Computed values

[DFT-r2SCAN] Rh₂Zn₄GeSi (P6̄m2): CIE L* = 74, redness (a*) = 1, b* value = -7, C*ab = 7
[DFT-r2SCAN] Rh₃Ge₂ (P3̄m1): ρλ along the worst axis = 14.6 ×10⁻¹⁶ Ω m²
[r2SCAN shifted to the HSE06 gap] CaTcO4 (I41/a): RI (long-wavelength limit) = 2.18, ion-clamped dielectric constant = 4.73, RI at 589 nm = 2.13, long-wavelength refractive-index anisotropy = 0.075, optical anisotropy Δn (589 nm) = 0.056, photon energy hν at the 1 per micron onset of direct absorption = 2.02 eV
[r2SCAN+rVV10] C8H8ClNO (Cc): number of 2p electrons per nitrogen atom in filled states = 3.7, occupied N 2p band center relative to the valence band maximum = -6.01 eV, number of 3p electrons per chlorine atom in filled states = 5.1, occupied Cl 3p band center relative to the valence band maximum = -3.08 eV
[DFT-r2SCAN] Y₃Ir₂ (R3̄): volume per atom = 23.4 Å3/atom
[r2SCAN+rVV10 shifted to the HSE06 gap] BiSeAt (P3m1): refractive index for 589 nm light polarised normal to the c axis = 4.79, c-axis refractive index at 589 nm = 4.05
[DFT-HSE06] C₁₀H₈BCl₂N₂ (P1̄): computed minimum direct band gap = 0.39 eV, computed band gap including spin-orbit coupling = 0.32 eV, computed min. direct gap (incl. SOC) = 0.39 eV
[r2SCAN+rVV10] C₁₂H₁₄I₂N₂Zn (C2/c): N–H nearest-neighbor distance = 1.02 Å, H–C nearest-neighbor distance = 1.08 Å, distance between nearest carbon atoms = 1.39 Å, N–Zn nearest-neighbor distance = 2.06 Å, Zn–I nearest-neighbor distance = 2.59 Å